r2SCAN run on spinel Sc2CdS4 finished: magnetic moment per atom = 0.00 Bohr magnetons per atom
r2SCAN run on Mg6SnO8 (Fm-3m) finished: magnetic moment per atom = 0.00 Bohr magnetons per atom
r²SCAN+rVV10 run on Rb2GdLuO4 (P2/m) finished: formation energy from the elements = -2.97 eV atom⁻¹
r²SCAN+rVV10 run on FrIr2B2 (I4/mmm) finished: G-modulus = 40 GPa, E-modulus = 102 GPa